Formula & Space group & Case & Method & Remark & Formation energy from the elements [eV per atom] & observed \\
\hline
NiAuSn8 & C222 & - & DFT (PBE) & doubtful: it includes the strain energy of another functional's geometry & -0.1 & - \\
VTi3Si4 & Pmmm & - & DFT (PBE) & - & -0.5 & - \\
Mg3Sb2 & Pn-3m & - & rSCAN & doubtful: it includes the strain energy of another functional's geometry & -0.4 & Mg3Sb2 (P-3m1): formation enthalpy -68.1 kcal/mol \\
AlB3N4 & Imm2 & - & PBE+D3(BJ) & - & -0.8 & - \\
GaAsS2Se2 & Pm & - & DFT-LDA & doubtful: it includes the strain energy of another functional's geometry & -0.2 & - \\
ScGaN2 & P3m1 & - & PET-MAD-S 1.6 (machine-learned potential) & - & -1.2 & - \\
Al2GaP2As & P3m1 & - & DFT (PBE) & - & -0.5 & - \\
1T-WTe2 & - & - & rVV10 & - & 0.2 & WTe2 (Pmn21): formation enthalpy -38 kJ/mol (single crystal, 298.15 K, fluorine combustion calorimetry) \\
SbB2As3 & P-6m2 & - & PBE+D3(BJ) & - & 0.4 & - \\
TaNb2N3 & Cm & - & r2SCAN meta-GGA & - & -1.4 & - \\
PbV2P4O14 & P-1 & - & DFT (PBE) & - & -2.2 & - \\
YAl2Si2 & P-3m1 & - & DFT (PBEsol) & - & -0.4 & - \\
NbW3Te8 & Pm & - & DFT-LDA & doubtful: it includes the strain energy of another functional's geometry & -0.2 & - \\
Ta2Se5 & Pmmn & - & LAK & doubtful: it includes the strain energy of another functional's geometry & -0.6 & - \\
Pb2SSe & P4/nmm & initially P4/nmm & r2SCAN meta-GGA & doubtful: it includes the strain energy of another functional's geometry & -0.7 & - \\
CaSi2 & Fm-3m & - & LAK & - & 0.7 & CaSi2 (R-3m): formation enthalpy -151 kJ/mol \\
Cd2AsF & P-6m2 & - & PBEsol+D3(BJ) & doubtful: it includes the strain energy of another functional's geometry & -0.6 & - \\
Cd2SeTe & P4/mmm & - & PET-OMat-S (machine-learned potential) & - & -0.4 & - \\
CsZnFeF6 & Imma & - & PBE+U & - & -2.8 & - \\
Ga4AlSb5 & I-4 & - & r2SCAN+D3(BJ) & doubtful: it includes the strain energy of another functional's geometry & -0.2 & - \\
LiNaTa2O6 & R3 & - & SevenNet-l3i5 (machine-learned potential) & - & -2.7 & - \\
Mg2CdZn2O5 & R3m & ordering with R3m symmetry, 10% of pairs unlike & SevenNet-l3i5 (machine-learned potential) & - & -1.8 & - \\
VSi3C4 & P3m1 & - & PET-OMAD-S (machine-learned potential) & - & -0.1 & - \\
Ge3Br2I4 & P-3m1 & - & DFT-LDA & - & -0.7 & - \\
Mo4Se3Te5 & P3m1 & - & PET-OMat-S (machine-learned potential) & doubtful: it includes the strain energy of another functional's geometry & -0.4 & - \\
ScTlSeTe & R3m & - & DFT (PBE) & - & -1.1 & - \\
LaZnSb2 & P4/nmm & - & DFT (PBEsol) & - & -0.7 & - \\
Ag3CuIn8 & C222 & - & PBE+D3(BJ) & doubtful: it includes the strain energy of another functional's geometry & 0.0 & - \\
Na3LiFe4Se8 & P1 & - & r2SCAN meta-GGA & doubtful: it includes the strain energy of another functional's geometry & -0.8 & - \\
B2NP & P3m1 & - & PBE+D3(BJ) & - & 0.0 & - \\
RuCoCu2 & Fm-3m & - & DFT (PBE) & - & 0.4 & - \\
WPdGe & P-62m & - & DFT (PBE) & - & 0.1 & - \\